zirconium aluminum germanide (Zr3Al2Ge) (space group Cmcm) | r2SCAN | mean energy for a set of vacant lattice sites 2.60 eV